Simulation summary

Crystal  Symmetry  System  Theory  Remark  Result
HgCdTe<sub>2</sub>  P-4m2  self-trapped hole polaron  r2SCAN+rVV10  no self-trapped carrier was found  E<sub>ST</sub> 0.00 eV
BeAl<sub>2</sub>SiN<sub>4</sub>  I-42m  electron trapped by its own lattice distortion  DFT (r2SCAN)  no self-trapped carrier was found  E<sub>ST</sub> 0.00 eV
cubic antiperovskite K<sub>3</sub>OI  -  electron trapped by its own lattice distortion  r2SCAN+rVV10  no self-trapped carrier was found  E<sub>ST</sub> 0.00 eV
stephanite (Ag<sub>5</sub>SbS<sub>4</sub>)  -  electron trapped by its own lattice distortion  DFT (r2SCAN)  no self-trapped carrier was found  E<sub>ST</sub> 0.00 eV
β-beryllium oxide  -  electron trapped by its own lattice distortion  DFT (r2SCAN)  no self-trapped carrier was found  E<sub>ST</sub> 0.00 eV
Mg<sub>6</sub>ZrO<sub>8</sub>  Fm-3m  electron trapped by its own lattice distortion  DFT (r2SCAN)  The perfect crystal gains by a distortion that a defect or a carrier set off in another calculation, so it is probably unstable at 0 K, and these numbers are for the undistorted form  E<sub>ST</sub> 0.56 eV; level depth from the CBM (E<sub>CBM</sub> − E) 1.79 eV; lattice deformation energy 1.23 eV
YWB<sub>4</sub>  Pbam  electron trapped by its own lattice distortion  DFT (r2SCAN)  no self-trapped carrier was found  E<sub>ST</sub> 0.00 eV
SrMg2Bi2  P-3m1  self-trapped hole  r2SCAN+rVV10  no self-trapped carrier was found  E<sub>ST</sub> 0.00 eV
brookite (titanium dioxide)  -  electron trapped by its own lattice distortion  DFT (r2SCAN)  no self-trapped carrier was found  E<sub>ST</sub> 0.00 eV
wurtz-kesterite Ag<sub>2</sub>CdSnS<sub>4</sub>  -  electron trapped by its own lattice distortion  r2SCAN+rVV10  no self-trapped carrier was found  E<sub>ST</sub> 0.00 eV
Mo<sub>2</sub>SeS<sub>3</sub>  P3m1  self-trapped hole polaron  r2SCAN+rVV10  no self-trapped carrier was found  E<sub>ST</sub> 0.00 eV
boron subphosphide (B<sub>6</sub>P)  R-3m  self-trapped hole polaron  DFT (r2SCAN)  no self-trapped carrier was found  E<sub>ST</sub> 0.00 eV